Compound, Symmetry, System, observed, Theory, Remark, Result
Ru (ruthenium metal), "Fm-3m, cubic", "V_Ru at the (111) ISF, relative to its site in the bulk", -, PBEsol on rescaled r²SCAN geometries (VASP), not checked against measurements, "site energy ΔE in a hexagonal (ABA) stacking environment, 1.1 Å from the central plane of the planar defect 0.044 eV; site energy ΔE in a cubic (ABC) stacking environment, 3.2 Å from the central plane of the planar defect -0.045 eV; site energy ΔE in a cubic (ABC) stacking environment, 5.4 Å from the central plane of the planar defect -0.088 eV"
gaseous Mo(CO)2(PF3), -, name: dicarbonyl(trifluorophosphine)molybdenum, -, ωB97M-V//ωB97X-D3(BJ), -, "cation relaxation energy (E_relaxed − E_neutral geometry) -0.43 eV; E(anion, optimized) − E(anion, neutral geometry) -0.08 eV"
α-aluminium oxide, "R-3c, rhombohedral", "interstitial O, charge +1, spin 1/2, about C1 symmetry, nucleus: O with 1 O at 1.33 Å and 3 Al at 1.90 to 2.08 Å, 1.33 Å from the atom with the most spin", -, DFT-HSE06, -, principal component of A(¹⁷O) with the smallest absolute value 16.4 MHz; ¹⁷O HFC principal value Aii (second largest in magnitude) 20.6 MHz; ¹⁷O principal hyperfine coupling constant (largest in magnitude) -90.9 MHz; core-polarization contribution to the ¹⁷O isotropic hyperfine coupling constant 27.1 MHz
"initially bare amorphous InGaZnO4, after replacing 12.0 O per nm² by S", -, "reaction O(surface) + H2S(g) → S(surface) + H2O(g), 1.16 nm² cell", -, rev-vdW-DF2//r²SCAN+rVV10, "not checked against measurements; a rebuilt layer, which a real surface needn't reach; one patch of a glass that a learned potential made; the slab may be too thin", mean differential reaction energy over the range from zero to this coverage -0.83 eV; mean differential reaction energy over the coverage step from 7.7 per nm² to this coverage -0.58 eV
Si substituting for Ti at the coincidence interface of C54 TiSi2(001) with Si-terminated 3C-SiC(111), -, "most stable site, one antisite atom per 0.59 nm², matched at 3:7 surface cells, rotated by 10.7°, SiC strained by 1.6% and 1%, with a the shortest axis and c the longest", -, DFT-r2SCAN, "an idealized interface, with no sites tried inside the SiC", "d_min(Si-Si) from the antisite atom 2.41 angstrom; shortest Si-Ti bond length at the antisite atom 2.56 angstrom; shortest Si-C bond length at the antisite atom 3.14 angstrom; Bader atomic charge, Si antisite atom -0.50 e; Voronoi volume of the Si antisite 14.8 Å³"
isolated neutral Mg–Cl atom pair, -, "lowest electronic state found, spin-unrestricted", -, scalar-relativistic r²SCAN, -, ⟨S²⟩ at 0.4 Å 3.76; ⟨S²⟩ at 0.45 Å 0.76; ⟨S²⟩ at 0.5 Å 0.75; ⟨S²⟩ at 0.6 Å 0.76; ⟨S²⟩ at 0.7 Å 0.76; ⟨S²⟩ at 0.8 Å 0.76
Rh (metallic rhodium), "Fm-3m, cubic", "freestanding 1.76-nm-thick (111)-oriented thin film, 8 atomic layers, with 8 O atoms/nm² adsorbed in an ordered layer on the top face, 300 K, current along [1-21]", -, PBEsol on rescaled r²SCAN geometries, not checked against measurements; functionals differ widely on its moments, Sharvin conductance per unit width with EF shifted by -0.2 eV 37.0 G₀/nm; Sharvin conductance per unit width with EF shifted by -0.1 eV 36.4 G₀/nm; Sharvin conductance per unit width with EF shifted by +0.1 eV 35.3 G₀/nm; Sharvin conductance per unit width with EF shifted by +0.2 eV 34.0 G₀/nm
a-InGaZnO (In:Ga:Zn = 1:3:6), -, "Zn atom (with a share of the trapped electrons; neighbours O at 1.90, 2.00 and 2.01 Å; nearest metal In at 2.60 Å; 2.64 Å from the defect) at interstitial H (charge -1; as a hydroxyl; nearest metals Zn at 2.4 Å, Ga at 2.4 Å, Zn at 2.6 Å, Ga at 2.9 Å and Zn at 3.2 Å)", -, DFT-r2SCAN, "such values missed their lab check; a learned potential made the glass; it may ionize in a larger cell; metals trap two of the electrons, and in HSE06 such forms are almost never as stable as charge +1", zinc-67 quadrupolar coupling C_Q -15.6 MHz; ηQ 0.48
perovskite SrHfO3 containing 1 Sr vacancy and 2 interstitial H per 8 formula units, -, "lowest arrangement found, stress-free, space group Pm, pseudocubic axes a ≤ b ≤ c", -, DFT (LDA), the same calculation in PBEsol on the r2SCAN+rVV10 structure missed its lab check, optical dielectric constant ε_opt (E ∥ a) 4.38; high-frequency relative permittivity ε∞ in the b direction 4.37; ε∞ along c 4.22
Cu (copper), "Fm-3m, cubic", "(243) slab, unreconstructed, vicinal to (111)", Cu (Fm-3m): mean surface energy = 1.725 J/m² (crystal-vapour), LDA on rescaled PBEsol geometries, not checked against measurements, surface energy γ 2.03 J/m^2
gas-phase dissociative electron attachment e⁻ + TiCl3(acac) → TiCl2(acac)⁻ + Cl, -, acac: acetylacetonato, -, ωB97M-V//ωB97X-D3(BJ), not checked against measurements; a ground state's spin is unsure; spin-contaminated, reaction threshold energy from thermochemistry at 0 K 1.43 eV
a-InGaZnO (In:Ga:Zn = 1:3:2), -, "O atom (bonded to 3 Ga; 2.74 Å from the defect) at an O vacancy holding one H (charge -1; as H on metal; the missing O was bonded to 1 In and 3 Ga; nearest metals Ga at 1.8 Å, Ga at 2.2 Å, In at 2.2 Å, Ga at 2.4 Å and Ga at 3.0 Å)", -, DFT-r2SCAN, "such values missed their lab check; a learned potential made the glass; metals trap two of the electrons, and in HSE06 such forms are almost never as stable as charge +1; includes a lasting rearrangement of the glass", ¹⁷O quadrupolar coupling constant C_Q 6.06 MHz; ηQ 0.32
CuAu-type In0.5Ga0.5As, -, "defect pair of a N dopant on an As site and an As vacancy, an ordered alloy, in the lowest form on its migration path", -, DFT-r2SCAN, a rival form or path lies close; not checked against measurements, "relaxation volume for q = +1, EF at the VBM -38.4 Å³; charge-state +1 relaxation volume, Fermi level pinned to the conduction band edge -23.1 Å³"
a-InGaZnO (In:Ga:Zn = 5:1:3), -, "H atom (neighbours In at 1.87 Å (which has 4 O), In at 1.96 Å (4 O); nearest O at 2.71 and 2.84 Å) at an O vacancy holding two H (charge +2; as one H on metal and a hydroxyl; the missing O was bonded to 3 In and 1 Zn; nearest metals In at 2.1 Å, In at 2.1 Å, In at 2.6 Å, Zn at 2.7 Å and In at 3.6 Å)", -, HSE06 on r²SCAN geometries, "such values missed their lab check, which had only other elements; a learned potential made the glass; includes a lasting rearrangement of the glass", C_Q (e²qQ/h) of ²H 0.066 MHz; ηQ 0.03
cation-codoped polar orthorhombic ZrO2 containing Y (6.25% of cation sites) and Ta (6.25% of cation sites), -, "stress-free, one quasi-random Zr28Y2Ta2O64 cell", -, DFT-r2SCAN, not checked against measurements, a-axis lattice parameter 5.290 angstrom; b 5.080 angstrom; cell parameter c 5.105 angstrom
otherwise unpassivated GaN(10-10) surface, -, "reaction NH2* → NH* + H* (decomposition of an adsorbed fragment; the group's H moves to a surface N atom that is three or more bonds from its site, and its N atom bonds to a surface Ga atom that is two bonds from its site) at two bonded surface atoms (Ga-NH2 and N-H), 1.32 nm² cell", -, r²SCAN+rVV10, -, "transition-state interatomic distance of the H–N bond made in the reaction 1.32 angstrom; transition-state interatomic distance of the N–Ga bond made in the reaction 1.99 angstrom; R(N-H) in the transition-state geometry, bond broken 1.40 angstrom; lower bound on ν‡ (imaginary mode, absolute value) 1592 cm-1"